1. spinel Ga2ZnO4, biaxial ε∥ = +1.5%, (001) plane: r²SCAN (remark: doubtful) hole eff. mass (directional harmonic avg.) 1.622 m0
2. Sc4AlInSi4 in P4/m, +6.75% shear strain between [110] and [001]: mBEEF DOS within ~0.2 eV of EF 0.333 states/eV per atom, elastic strain energy 23.02 meV/atom, τ 6.092 GPa
3. AuCl3 in P2_1/c, under 1.5 GPa pressure: GW (G₀W₀@PBEsol) calculated Eg^dir 2.724 eV
4. YAg2Ga2 in I4/mmm: vdW-DF DOS within ~0.2 eV of EF 0.527 states/eV per atom
5. SnCdS in P3m1, biaxial ε∥ = +1.2%, (0001) plane: LDA calculated band gap 0.00 eV
6. In8CuAuNi2 in P422: rev-vdW-DF2 DOS within ~0.4 eV of EF 0.428 states/eV per atom
7. LuSr2AsO6 in C2/m: HLE16 (remark: doubtful) hole eff. mass (directional harmonic avg.) 2.049 m0
8. TeSe3O in P1, under 1 GPa pressure: HSE calculated Eg^dir 1.966 eV